DFT results

Within DFT-PBEsol, Nb3MoCN2 (Immm) is found to have a ΔHf of -0.88 eV per atom.